[PBEsol ΔSCF on r2SCAN+rVV10 geometries] hydroxylated m-HfO₂(1̄11) with terminal and bridging OH coverages of 2.3 and 2.3 nm⁻², surface Hf atom (bonded to 6 O, and to Cl of the adsorbate; 1.9 Å below the adsorbate-free surface's top heavy atom; one of 2 alike) beside intact adsorbed TiCl4, coverage 0.76 per nm² (remark: its lab check passed, but had no case like this; its calibration, in a metal, may not carry over; a bond of the surface opens; less sure for a transition metal in a compound): Hf 4f7/2 BE (vs. E_vac of the adsorbate-free surface, one-point calibration to experiment) = 20.97 eV